First-principles data

Q: What does PET-MAD-S 1.6 (machine-learned potential) give for a (001) slab of SrMg4Ag2 (space group No. 136) (11.4 Å thick film)?
A: The surface energy is 0.83 J m-2.

Q: What does HSE06 give for the (001) surface of Pd2Ni (space group C2/m) (11.6 Å film) (remark: doubtful: it includes the strain energy of another functional's geometry)?
A: The surface energy is 1.02 J m-2.